Q: What does harmonic transition-state theory on RPBE//rev-vdW-DF2 give for the reaction Cu(P(CH3)3)(acac)* + H* → Cu(P(CH3)3)* + Hacac* on Al-terminated θ-CuAl2(001) (Hacac: acetylacetone (enol), acac: acetylacetonate) (remark: the barrier may be far too high, as the path may not begin at the reactant's lowest pose; probably too high; only an estimate, as no saddle converged)?
A: The log10 of the reverse rate constant in s⁻¹ at 300 °C, per site at unit coverages is 3.5.

Q: What does scalar-relativistic r2SCAN give for a single gas-phase pair of neutral Co and Ni atoms (lowest electronic state found)?
A: The HOMO energy at 1.2 Å is -4.03 eV, the HOMO energy at 1.3 Å is -3.81 eV, the HOMO energy at 1.4 Å is -3.19 eV, the HOMO energy at 1.5 Å is -2.78 eV, the HOMO energy at 1.6 Å is -2.98 eV and the HOMO energy at 1.8 Å is -3.24 eV.